Computed values

CSe2 (space group Pa-3), at 1.5 GPa; r2SCAN+rVV10; mean electron mass 1.48 m_e
rhombohedral potassium hexafluorophosphate (space group R-3), +3.6% shear strain between [0001] and [11-20]; HSE06; mean electron mass 0.59 m_e